With PBEsol, we obtain for FeRuSrO₆ (space group P312) (remark: doubtful) a mean atomic volume of 12.8 Å³ per atom.
With PET-OMAD-S (machine-learned potential), we obtain for Cu₂V₆TiTa₃ (space group R3m) a mean atomic volume of 14.1 Å³ per atom.
With PET-MAD-S 1.6 (machine-learned potential), we obtain for NaCsSb (space group I4/mmm) a mean atomic volume of 41.7 Å³ per atom.
Calculations on KInF3 (space group R-3) with SevenNet-l3i5 (machine-learned potential) yield a mean atomic volume of 19.5 Å³ per atom.
Calculations on AgW₃ (space group Immm) with r²SCAN yield a mean atomic volume of 16.2 Å³ per atom.
With r²SCAN, we obtain for SnInTa₆ (space group Pm3̄) a mean atomic volume of 18.6 Å³ per atom.
Calculations on GaPt₂Mg₄Si (space group P6̄m2) with MACE-MPA-0 (machine-learned potential) yield a mean atomic volume of 17.4 Å³ per atom.
Calculations on Ni₅Pd₂Co₂ (space group C2/m) with PET-OMat-S (machine-learned potential) yield a mean atomic volume of 11.9 Å³ per atom.